DFT results

Crystal; Symmetry; Case; Method; D(E) averaged from about 0.2 eV below to about 0.2 eV above EF [states/eV per atom]
rock-salt InN; Fm-3m; (110) surface, 8.3 Å film; DFT-LDA; 0.279
ZrTiSi2; Pmn21; (010) surface, 13.4 Å film; DFT (PBE); 0.557